First-principles data

Al$_4$BaGaZn$_2$ in Immm; r2SCAN; density of states within about 0.4 eV of the Fermi level: 0.242 states/eV per atom; energy of mixing from BaZn2Al5 and BaZn2Ga5 in the Immm structure: 8.501 meV/atom
PdSe2 in Pa-3, W substituting for Pd, 1 in 8; r2SCAN; density of states within about 0.4 eV of the Fermi level: 0.559 states/eV per atom
ordered Hf$_{0.5}$Ti$_{0.5}$N in P6$_3$/mmc; WC; density of states within about 0.4 eV of the Fermi level: 0.140 states/eV per atom
AuSb$_4$Te$_7$ in P-3m1; HSE12; density of states within about 0.4 eV of the Fermi level: 0.249 states/eV per atom